DFT results

Compound	Symmetry	System	Functional	Remark	Result
RuPtNi2	P4/mmm	-	HSE	doubtful	average electron speed at the Fermi level 5.696 10⁵ m/s
Ta5Au	#65	-	EAM (force field)	doubtful: it relaxed to a cell whose proportions differ from the given one's by over 8%	atomic volume 18.3 Å³/atom
Ni3Bi2Se2	#199	neutral vacancy on the Ni sublattice, supercell of 28 atoms	r²SCAN	-	largest displacement magnitude among host-lattice atoms 0.238 Å
ordered LaAl2Sn0.5Si1.5	#38	-	PET-OMat-S (machine-learned potential)	doubtful: it relaxed to a cell whose proportions differ from the given one's by over 8%	atomic volume 21.0 Å³/atom
Au5Ag4Al(110) slab	#123	6.2 Å thick	HSE	-	workfunction 4.45 eV
Sr3Bi2O(110) slab	#63	11.3 Å thick	GGA-PBEsol	-	workfunction 2.30 eV
InGa4P2Sb3	R3m	(11-20) surface, 6.3 Å film	LDA	-	VBM depth below vacuum 5.06 eV
Y3ScC2Se2(11-20) slab	#156	3.7 Å thick	HISS	doubtful: it includes the strain energy of another functional's geometry	surface energy per unit area 1.03 J/m²
MgNiO3	Pnma	(001) surface, 4.9 Å film	PBEsol+DMFT	-	theoretical energy band gap 0.67 eV
NbMoCr4	#216	vanadium on the Mo site, 1 out of 4	GGA-PBEsol	-	substitutional energy -0.15 eV
Zr5Pb3As	#193	-	r²SCAN+rVV10	-	DOS near E_F (about ±0.4 eV) 0.473 states/eV per atom
LaNi2Al3	#191	neutral vacancy on the La sublattice, supercell of 36 atoms	v2-sregTM	-	DOS near E_F (about ±0.4 eV) 0.677 states/eV per atom